Simulation summary

Ta2NbC2Si (space group I4mm) by WC → density of states within about 0.2 eV of the Fermi energy 0.281 states/eV per atom
Ni2In3 (space group P-3m1) by BEEF-vdW → density of states within about 0.2 eV of the Fermi energy 0.352 states/eV per atom
TiCu5Sb (space group P4/mmm) by GGA-PBEsol → density of states within about 0.2 eV of the Fermi energy 0.710 states/eV per atom, single-crystal elastic constant C11 112.0 GPa, single-crystal elastic constant C12 141.1 GPa, single-crystal elastic constant C13 100.6 GPa, single-crystal elastic constant C33 170.8 GPa, single-crystal elastic constant C44 48.62 GPa
TaAu (space group Pmmn) by r²SCAN → density of states within about 0.2 eV of the Fermi energy 0.442 states/eV per atom, average band velocity magnitude at E_F 4.717 10⁵ m/s, G_Hill 78.04 GPa, polycrystalline Young's modulus (Hill) 208.2 GPa, ν_VRH 0.334, longitudinal sound speed in the polycrystalline material 4.187 km s⁻¹
Mg3Cu2Zn (space group Cmmm) by r²SCAN → density of states within about 0.2 eV of the Fermi energy 0.270 states/eV per atom, directionally averaged bare plasma frequency 8.000 eV, orientationally averaged ρλ figure of merit 9.630 10⁻¹⁶ Ω m²
Mg5PdGa (space group P4/mmm) by r²SCAN → density of states within about 0.2 eV of the Fermi energy 0.311 states/eV per atom
HfNbN (space group Pmn2_1) by GGA-PBEsol → density of states within about 0.2 eV of the Fermi energy 0.324 states/eV per atom, G_Hill 131.4 GPa, polycrystalline Young's modulus (Hill) 330.7 GPa, directionally averaged bare plasma frequency 2.473 eV, orientationally averaged ρλ figure of merit 31.09 10⁻¹⁶ Ω m², ν_VRH 0.259
RhCu2In (space group P4/mmm), -1.2% uniaxial strain along [001] by r²SCAN → density of states within about 0.2 eV of the Fermi energy 0.247 states/eV per atom, average band velocity magnitude at E_F 6.779 10⁵ m/s, total energy per atom referenced to zero strain 0.808 meV/atom, uniaxial stress (tension positive) -1.528 GPa
YGaH6 (space group R-3m), +2% biaxial strain in the (0001) plane, other dimensions held by HSE → density of states within about 0.2 eV of the Fermi energy 0.042 states/eV per atom, total energy per atom referenced to zero strain 3.818 meV/atom, average in-plane stress (tensile positive) 3.463 GPa
Au4Ag2ZnCd (space group I4/mmm), +3% uniaxial strain along [110], other dimensions held by GGA-PBEsol → density of states within about 0.2 eV of the Fermi energy 0.293 states/eV per atom, total energy per atom referenced to zero strain 6.441 meV/atom, uniaxial stress (tension positive) 3.966 GPa
Zr2GeAsTe2 (space group P-4m2) by HSE06+D3(BJ) → density of states within about 0.2 eV of the Fermi energy 0.244 states/eV per atom
NaRhF6 (space group R-3) by GGA-PBEsol → density of states within about 0.2 eV of the Fermi energy 0.918 states/eV per atom, electron spin polarization in an energy window around E_F -100 %, G_Hill 5.78 GPa, polycrystalline Young's modulus (Hill) 12.89 GPa, single-crystal elastic constant C11 11.51 GPa, single-crystal elastic constant C12 -2.30 GPa
HfSnSe4 (space group P2/m) by rVV10 → density of states within about 0.2 eV of the Fermi energy 0.286 states/eV per atom
YCoAl2 (space group Cmcm) by r2SCAN+SOC → density of states within about 0.2 eV of the Fermi energy 0.720 states/eV per atom
B2 NiMn (space group Pm-3m), +1.5% uniaxial strain along [001] by LAK → density of states within about 0.2 eV of the Fermi energy 0.414 states/eV per atom, average band velocity magnitude at E_F 4.713 10⁵ m/s, electron spin polarization in an energy window around E_F -25.07 %, highest spin moment of any atom 3.931 μB, total energy per atom referenced to zero strain 1.213 meV/atom, uniaxial stress (tension positive) 1.983 GPa
Zr3SiSe (space group Cmcm), +1.6% biaxial strain in the (001) plane by rSCAN → density of states within about 0.2 eV of the Fermi energy 0.553 states/eV per atom
α-elemental tin, +3% biaxial strain in the (001) plane by r²SCAN → density of states within about 0.2 eV of the Fermi energy 0.053 states/eV per atom, total energy per atom referenced to zero strain 12.74 meV/atom, average in-plane stress (tensile positive) 1.822 GPa
T′-lanthanum copper oxide (space group I4/mmm), +3% biaxial strain in the (110) plane by r2SCAN+D4 → density of states within about 0.2 eV of the Fermi energy 0.108 states/eV per atom, total energy per atom referenced to zero strain 22.44 meV/atom, average in-plane stress (tensile positive) 8.061 GPa
Sn3Si7 (space group I-4m2), +3% uniaxial strain along [110] by vdW-DF3-opt2 (remark: doubtful: the average over energy may be far from the value at the Fermi level itself, and can even change the other way) → density of states within about 0.2 eV of the Fermi energy 0.144 states/eV per atom
CaPdAl6 (space group P4/mmm) by SG4 → density of states within about 0.2 eV of the Fermi energy 0.296 states/eV per atom, G_Hill 38.27 GPa, polycrystalline Young's modulus (Hill) 99.19 GPa, single-crystal elastic constant C11 130.3 GPa, single-crystal elastic constant C12 39.92 GPa, single-crystal elastic constant C13 66.72 GPa
Heusler Co2MnGa (space group Fm-3m), +1.6% uniaxial strain along [110] by GGA-PBEsol → density of states within about 0.2 eV of the Fermi energy 0.572 states/eV per atom, average band velocity magnitude at E_F 1.880 10⁵ m/s, electron spin polarization in an energy window around E_F 73.58 %, highest spin moment of any atom 2.648 μB, total energy per atom referenced to zero strain 2.168 meV/atom, uniaxial stress (tension positive) 4.030 GPa [observed: unstrained Co2MnGa (L21, Fm-3m): ordered moment = 3 μB (for Mn)]
A15 V3Ge (space group Pm-3n) by GGA-PBEsol → density of states within about 0.2 eV of the Fermi energy 1.556 states/eV per atom
Ti2IrNi3 (space group R-3m) by GGA-PBEsol → density of states within about 0.2 eV of the Fermi energy 1.248 states/eV per atom, G_Hill 103.7 GPa, polycrystalline Young's modulus (Hill) 269.5 GPa, single-crystal elastic constant C11 369.0 GPa, single-crystal elastic constant C12 148.7 GPa, single-crystal elastic constant C13 156.4 GPa
Ti2Al (space group P-62m) by BLYP → density of states within about 0.2 eV of the Fermi energy 0.776 states/eV per atom
Ni4AuSn3 (space group P4/mmm) by HSE12s+SOC → density of states within about 0.2 eV of the Fermi energy 0.281 states/eV per atom
A15 Cr3Ge by MS-B86bl → density of states within about 0.2 eV of the Fermi energy 0.731 states/eV per atom
ScCu4Cd (space group F-43m), -2.4% biaxial strain in the (110) plane by r²SCAN → density of states within about 0.2 eV of the Fermi energy 0.475 states/eV per atom, total energy per atom referenced to zero strain 12.62 meV/atom, average in-plane stress (tensile positive) -6.101 GPa
La3In2Si (space group P-3m1) by GGA-PBEsol → density of states within about 0.2 eV of the Fermi energy 0.507 states/eV per atom, G_Hill 19.86 GPa, polycrystalline Young's modulus (Hill) 53.49 GPa, single-crystal elastic constant C11 96.23 GPa, single-crystal elastic constant C12 52.14 GPa, single-crystal elastic constant C13 30.66 GPa
Ti5Te (space group C2/m), on the lattice of Zr5Te by GGA-PBEsol → density of states within about 0.2 eV of the Fermi energy 1.545 states/eV per atom
InBSb2 (space group P-4m2), -0.8% uniaxial strain along [001] by WC → density of states within about 0.2 eV of the Fermi energy 0.129 states/eV per atom
Ti2W5 (space group R-3m) by LDA → density of states within about 0.2 eV of the Fermi energy 0.834 states/eV per atom
SrLaAg2Ga2 (space group P-3m1), +2.4% uniaxial strain along [11-20], other dimensions held by WC → density of states within about 0.2 eV of the Fermi energy 0.925 states/eV per atom